First-principles data

compound & space group & case & theory & formation energy from the elements [eV atom⁻¹] \\
\hline
CuMn$_{3}$ & C2/m, #12 & - & r²SCAN & -0.03 \\
AlLaCaO$_{4}$ & I4mm, #107 & - & r²SCAN & -3.49 \\
YNaO$_{2}$ & C2/c, #15 & - & r²SCAN & -3.05 \\
In$_{5}$AuSe$_{8}$ & Cmm2, #35 & spin-paired calculation & r2SCAN+rVV10 & -0.59 \\
Rh$_{8}$NiSr$_{7}$Te$_{8}$O$_{48}$ & P1, #1 & - & r²SCAN & -1.52 \\
SnAuRbSe$_{3}$ & P4cc, #103 & - & r2SCAN+rVV10 & -0.68 \\
RuIr5 & Cmmm & - & r²SCAN & -0.04 \\
Co2CrAl & Fm-3m & - & r²SCAN & -0.20 \\